Computed values

- Pt_4/θ-TaN(0001):NH (1 ML, on the next N sites), most stable isomer lying flat on the surface: PBEsol (remark: a lower flat form between the capping groups may have been missed; an idealized termination) shortest Pt-Pt internuclear distance in the cluster 2.45 Å, shortest bond length to surface H 2.00 Å, cluster net charge from Bader analysis -0.59 e, m_s of the cluster (Hirshfeld, net) 1.6 Bohr magnetons, E_adh (vs. isolated cluster at its as-adsorbed geometry, positive if bound) 1.71 eV